First-principles data

A15 V3Ge [Pm-3n] (-0.5% uniaxial strain along [001]) was studied in rVV10, where its mean density of states in a window of roughly ±0.2 eV centred on EF equals 1.577 states/eV per atom, its strain energy per atom equals 0.163 meV per atom and its uniaxial tensile stress (negative in compression) equals -0.794 GPa.